V_O–S complex near the a-HfO2/a-In3GaZn2O8 interface, 0.1 Å from interface 1 on the amorphous HfO2 side by TASK (remark: one site in one model; one charge is only metastable; the glass itself may hold the carrier; the defect moves or rebonds away from this site; includes a wider rearrangement of the stack; its depth differs with its charge; the same calculation in HSE06 missed its lab check) → trap energy E_T − E_V for the +5/+4 transition, with respect to the a-In3GaZn2O8 valence band -0.33 eV
N on O's site near the interface of amorphous Al2O3 on amorphous In3GaZn2O8, 2.4 Å into the amorphous In3GaZn2O8 from interface 1 by TASK (remark: one site in one model; a metastable level in HSE06; the glass itself may hold the carrier; includes a wider rearrangement of the stack; its depth differs with its charge; the same calculation in HSE06 missed its lab check) → trap energy E_T − E_V for the +5/+4 transition, with respect to the a-In3GaZn2O8 valence band 1.07 eV